compound	symmetry	experiment	method	remark	formation energy [eV/atom]
HfAl2CaO6	P4/mmm, No. 123	-	r²SCAN+rVV10	-	-3.26
ZrReS4	P-6m2	-	PET-OMAD-S (machine-learned potential)	doubtful: it includes the strain energy of another functional's geometry	-0.85
AuCu3-type Pt3Lu	-	-	PET-OMat-S (machine-learned potential)	-	-1.09
Cu2AuAsSe4	P-42m, No. 111	-	DFT-PBE	-	-0.07
cubic perovskite KMnF3	Pm-3m	-	TPSS	doubtful: it includes the strain energy of another functional's geometry	-2.57
GeSi2N4	Pm, No. 6	-	WC	doubtful: it includes the strain energy of another functional's geometry	-0.93
Rb2TeCl3I3	R3m, No. 160	-	DFT-PBEsol	-	-1.13
rutile GeO2	P42/mnm, No. 136	formation enthalpy = -580 kJ/mol (α, tetragonal)	DFT-r2SCAN	doubtful: it includes the strain energy of another functional's geometry	-1.81
RbVF3	Pm-3m	-	DFT-r2SCAN	doubtful: it includes the strain energy of another functional's geometry	-3.11
Al2LuYO6	P-3m1, No. 164	-	SCAN	-	-3.62
WSnSe4	P2/m, No. 10	-	DFT (LDA)	-	-0.28
NiPtZr2Si4	Pm, No. 6	-	DFT (LDA)	doubtful: it includes the strain energy of another functional's geometry	-0.73
PdIrSi2	Pmc21, No. 26	-	rSCAN	doubtful: it includes the strain energy of another functional's geometry	-0.64
Mg5SSe4	R3m	-	AM05	doubtful: it includes the strain energy of another functional's geometry	-1.20
ordered YGa0.5Al0.5As2	Cm, No. 8	-	DFT (LDA)	doubtful: it includes the strain energy of another functional's geometry	-0.54
AlCsSiO4	Pna21, No. 33	-	RPBE	doubtful: it includes the strain energy of another functional's geometry	-2.65